First-principles data

a Si dangling bond (backed by three O) near the interface of SiO2 on Si(111) (4.8 Å into the amorphous SiO2 from interface 2) was studied in HSE06 hybrid DFT (remark: one site in one model), where its total spin magnetic moment (q = -1) equals 0.00 Bohr magnetons, its distance from the Si atom to its nearest bonded neighbor, O, in the -1 charge state equals 1.7 Å and its Q(Si) from IAO analysis, charge state -1 equals 0.86 e.